crystal & symmetry & case & functional & remark & electron affinity χ [eV] \\
\hline
Ga4Al2AsSb5 & C2 & (100) surface, 19.2 Å film & HSE12s & - & 3.98 \\
Li$_{2}$CdSiS$_{4}$ (100) & No. 82 & 8.4 Å film & r2SCAN & - & 2.77 \\
Rb$_{2}$CaBr$_{4}$ (010) & No. 12 & 10.8 Å film & r2SCAN & - & 1.80 \\
Rb2KTcO4 & I-4 & (100) surface, 6.3 Å film & r2SCAN & - & 1.84 \\
InAl2B2As5 & R3m & (11-20) surface, 5.7 Å film & HSE06 & - & 4.09 \\
LuScS2Br2 & Pmm2 & sheet, 1 layer & rev-vdW-DF2 & doubtful & 4.64 \\
ordered AgTe$_{0.5}$S$_{0.5}$ (100) & No. 36 & 4.4 Å film & HSE12s & doubtful: this k-mesh is coarse for a metal & 3.58 \\
LaAgOSe (100) & No. 129 & 10.2 Å film & HSE06 & - & 2.47 \\